A Bi_Ga center in Ga₂Se₂Te (I4₁md, tetragonal) (1 out of 16) was studied in DFT-HSE06, where its lattice constant a equals 7.409 Å, its cell parameter along the c axis equals 11.05 Å, its average distance from the impurity site to the 4 nearest atoms equals 2.872 Å and its relative change in volume per atom equals 2.748 %.

A Rh_Ni center (14-fold site) in Ti₃Ni₄ (R3̄, rhombohedral) (1 out of 16) was studied in DFT-r2SCAN, where its lattice constant a equals 11.16 Å, its cell parameter along the c axis equals 5.039 Å, its average distance from the impurity site to the 14 nearest atoms equals 2.764 Å and its relative change in volume per atom equals 0.691 %.

Within DFT-r2SCAN, a Cd_Mg center (10-fold site) in Mg₅YPt (Cmcm, orthorhombic) (1 out of 30) is found to have a lattice constant a of 4.279 Å, a lattice parameter b of 10.08 Å, a cell parameter along the c axis of 14.25 Å, an average distance from the impurity site to the 10 nearest atoms of 3.119 Å and a relative change in volume per atom of -0.309 %.

Pd6Au3In2Sb (Immm) was studied in DFT-r2SCAN, where its lattice constant a equals 4.353 Å, its lattice parameter b equals 7.190 Å, its cell parameter along the c axis equals 12.98 Å, its crystal density equals 12.93 g/cm³, its avg. NN distance rNN equals 2.748 Å and its shortest interatomic contact equals 2.693 Å.